Simulation summary

## amorphous InGaZnO4 with a low mass density of 5.53 g cm⁻³, O atom (bonded to 2 Ga and 1 Zn; 3.68 Å from the defect) at interstitial H (charge +1; as a hydroxyl; nearest metals Ga at 2.4 Å, Ga at 2.5 Å, In at 2.7 Å, Ga at 2.8 Å and In at 3.5 Å)
LAK on r²SCAN geometries results
remark: such values missed their lab check; a learned potential made the glass
¹⁷O quadrupolar coupling constant C_Q: 4.46 MHz

## non-crystalline In–Ga–Zn oxide with [In]:[Ga]:[Zn] = 3:1:2, O atom (bonded to 2 In and 2 Zn at 1.99 to 2.15 Å), quenched sample no. 1, free of defects
HSE06 on r²SCAN geometries results
remark: such values missed their lab check; a learned potential made the glass
¹⁷O quadrupolar coupling constant C_Q: 1.80 MHz

## non-crystalline In–Ga–Zn oxide with [In]:[Ga]:[Zn] = 2:1:1, O atom (bonded to 4 In at 2.17 to 2.24 Å), quenched sample no. 3, free of defects
r2SCAN meta-GGA results
remark: such values missed their lab check; a learned potential made the glass
¹⁷O quadrupolar coupling constant C_Q: 2.43 MHz
electric field gradient asymmetry parameter: 0.46

## non-crystalline In–Ga–Zn oxide with [In]:[Ga]:[Zn] = 5:1:6, O atom (bonded to 3 In and 1 Zn; to 4 In and 1 Zn without the defect; 1.99 Å from the defect) at an O vacancy (charge +2; the missing O was bonded to 4 In; nearest metals In at 1.7 Å, In at 2.1 Å, In at 2.3 Å, In at 2.5 Å and Zn at 3.2 Å)
LAK on r²SCAN geometries results
remark: such values missed their lab check; a learned potential made the glass; includes a lasting rearrangement of the glass
¹⁷O quadrupolar coupling constant C_Q: 1.68 MHz

## amorphous In-Ga-Zn oxide (In:Ga:Zn = 1:1:2), O atom (bonded to 2 In and 2 Zn; 2.75 Å from the defect) at an O vacancy holding one H (charge +1; as H on metal; the missing O was bonded to 1 In and 2 Zn; nearest metals Zn at 1.8 Å, Zn at 1.9 Å, In at 2.8 Å, Zn at 2.8 Å and Zn at 3.3 Å)
HSE06 on r²SCAN geometries results
remark: such values missed their lab check; a learned potential made the glass; the sign means little, as η is near 1
¹⁷O quadrupolar coupling constant C_Q: -2.91 MHz

## non-crystalline In–Ga–Zn oxide with [In]:[Ga]:[Zn] = 4:2:3, O atom (bonded to 2 In and 2 Zn; 3.31 Å from the defect) at interstitial H (charge +1; as a hydroxyl; nearest metals Zn at 2.3 Å, Zn at 2.4 Å, Zn at 2.8 Å, In at 2.9 Å and Zn at 2.9 Å)
r2SCAN meta-GGA results
remark: such values missed their lab check; a learned potential made the glass
¹⁷O quadrupolar coupling constant C_Q: 2.31 MHz
electric field gradient asymmetry parameter: 0.44

## non-crystalline In–Ga–Zn oxide with [In]:[Ga]:[Zn] = 1:2:1, O atom (bonded to 2 Ga and 1 Zn; 2.68 Å from the defect) at an O vacancy (charge 0; the missing O was bonded to 1 In and 2 Ga; nearest metals Ga at 1.4 Å, In at 1.7 Å, Ga at 2.9 Å, Zn at 3.3 Å and Ga at 3.4 Å)
r2SCAN meta-GGA results
remark: such values missed their lab check; a learned potential made the glass
¹⁷O quadrupolar coupling constant C_Q: 4.54 MHz
electric field gradient asymmetry parameter: 0.87

## amorphous oxide of In and Ga in the atomic ratio 1:2, O atom (bonded to 1 In and 2 Ga; 2.85 Å from the defect) at interstitial H (charge -1; as H on metal; nearest metals In at 1.8 Å, Ga at 2.1 Å, Ga at 3.1 Å, Ga at 3.4 Å and Ga at 3.7 Å)
LAK on r²SCAN geometries results
remark: such values missed their lab check; a learned potential made the glass; usually not the lowest form at this charge
¹⁷O quadrupolar coupling constant C_Q: 5.91 MHz

## amorphous oxide of In and Ga in the atomic ratio 1:1, O atom (bonded to 3 In and 1 Ga at 2.11 to 2.28 Å), quenched sample no. 4, free of defects
LAK on r²SCAN geometries results
remark: such values missed their lab check; a learned potential made the glass
¹⁷O quadrupolar coupling constant C_Q: -2.35 MHz

## amorphous In-Ga-Zn oxide (In:Ga:Zn = 3:1:1), O atom (bonded to 3 In and 1 Ga at 1.88 to 2.33 Å), defect-free, quenched sample 1
LAK on r²SCAN geometries results
remark: such values missed their lab check; a learned potential made the glass
¹⁷O quadrupolar coupling constant C_Q: 3.18 MHz

## non-crystalline In–Ga–Zn oxide with [In]:[Ga]:[Zn] = 1:3:6, O atom (bonded to 1 In and 3 Zn at 1.90 to 2.15 Å), quenched sample no. 4, free of defects
r2SCAN meta-GGA results
remark: such values missed their lab check; a learned potential made the glass
¹⁷O quadrupolar coupling constant C_Q: -3.11 MHz
electric field gradient asymmetry parameter: 0.49

## non-crystalline In–Ga–Zn oxide with [In]:[Ga]:[Zn] = 1:3:2, O atom (bonded to 1 In, 1 Ga and 2 Zn at 1.94 to 2.19 Å) (the lower in coupling of 2 such), quenched sample no. 3, free of defects
HSE06 on r²SCAN geometries results
remark: such values missed their lab check; a learned potential made the glass
¹⁷O quadrupolar coupling constant C_Q: 1.47 MHz

## amorphous oxide of In and Ga in the atomic ratio 1:5, O atom (bonded to 3 Ga; to 1 In and 3 Ga without the defect; 3.00 Å from the defect) at an O vacancy holding one H (charge -1; as H on metal; the missing O was bonded to 3 Ga; nearest metals Ga at 1.8 Å, Ga at 1.9 Å, Ga at 2.2 Å, Ga at 3.3 Å and Ga at 3.9 Å)
r2SCAN meta-GGA results
remark: such values missed their lab check; a learned potential made the glass; metals trap two of the electrons, and in HSE06 such forms are almost never as stable as charge +1
¹⁷O quadrupolar coupling constant C_Q: -2.73 MHz
electric field gradient asymmetry parameter: 0.75

## amorphous Ga2O3, O atom (bonded to 3 Ga; 3.69 Å from the defect) at interstitial H (charge +1; as a hydroxyl; nearest metals Ga at 2.3 Å, Ga at 2.3 Å, Ga at 2.8 Å, Ga at 2.8 Å and Ga at 3.2 Å)
HSE06 on r²SCAN geometries results
remark: such values missed their lab check; a learned potential made the glass
¹⁷O quadrupolar coupling constant C_Q: 4.89 MHz

## amorphous In-Ga-Zn oxide (In:Ga:Zn = 2:2:1), O atom (bonded to 2 Ga and 2 Zn; to 2 Ga and 1 Zn without the defect; 3.54 Å from the defect) at interstitial H (charge -1; as a hydroxyl; nearest metals In at 2.5 Å, Zn at 2.5 Å, In at 2.9 Å, Zn at 3.0 Å and In at 3.2 Å)
HSE06 on r²SCAN geometries results
remark: such values missed their lab check; a learned potential made the glass; metals trap two of the electrons, and in HSE06 such forms are almost never as stable as charge +1; includes a lasting rearrangement of the glass; the sign means little, as η is near 1
¹⁷O quadrupolar coupling constant C_Q: 1.85 MHz

## non-crystalline In–Ga–Zn oxide with [In]:[Ga]:[Zn] = 3:2:1, O atom (bonded to 3 In; 3.08 Å from the defect) at an O vacancy holding one H (charge +1; as H on metal; the missing O was bonded to 2 In, 1 Ga and 1 Zn; nearest metals Ga at 1.9 Å, Zn at 2.5 Å, In at 2.7 Å, In at 3.1 Å and In at 3.6 Å)
r2SCAN meta-GGA results
remark: such values missed their lab check; a learned potential made the glass
¹⁷O quadrupolar coupling constant C_Q: 5.17 MHz
electric field gradient asymmetry parameter: 0.09